Calculated properties

r²SCAN+SOC run on RhIrMg4Ge2 [P-6m2], (11-20) surface plane, thickness t = 10.7 Å finished: WF = 4.25 eV
DFT (r2SCAN) run on AuV4C2S [P-6m2], (11-20) surface plane, thickness t = 6.0 Å finished: mean nearest-neighbour distance = 2.091 angstrom, slab thickness d between the centres of the outermost atoms = 5.514 angstrom, separation of the closest pair of atoms = 1.899 angstrom
r²SCAN+rVV10 run on Sn2BaF5I [Pmma], neutral point defect V_F (site 2 of 3), relative to the pure elements, supercell of 36 atoms finished: E_f = 5.46 eV
DFT (PBEsol) run on CoRhMo2 [Pmmm] finished: Debye temperature derived from elastic moduli = 490.4 K
TASK run on InSrClBr2 [P21/m], (010) surface plane, thickness t = 7.1 Å finished: valence band maximum below the vacuum level = 6.00 eV
MACE-MPA-0 (machine-learned potential) run on PtNb2 [I4/mcm] finished: average volume per atom = 17.9 Å3/atom
DFT (r2SCAN) run on Ba2WInO6 [Fm-3m], Ca substituting for Ba, 1 in 8 finished: length of lattice vector a = 8.235 angstrom, mean dopant-site bond length (CN = 12) = 2.862 angstrom, relative variation of the volume per atom = -0.977 %
vdW-DF-cx run on WTe2 [P-6m2], nanosheet, 3 ML finished: calculated minimum direct band gap = 1.030 eV
MS1 run on TiZr2GeO8 [Cmm2], point defect N_O (site 1 of 4), on 1 of 16 sublattice sites finished: total spin magnetic moment of the cell = 1 μB, largest local spin magnetic moment μ_spin = 0.586 μB
HISS run on Pd5ZrCa4, thin (110)-oriented layer, around 10 Å thick, {110} surface in the parent cubic setting, substitutional Cd on the outermost Ca sites finished: WF = 3.98 eV
HSE03 run on ordered In0.4Ga0.6As0.2Sb0.8 [Imm2], (100) surface plane, thickness t = 8.7 Å finished: valence band maximum below the vacuum level = 4.79 eV
r²SCAN+SOC run on InBP2 [P3m1], (11-20) surface plane, thickness t = 9.0 Å finished: EA = 4.16 eV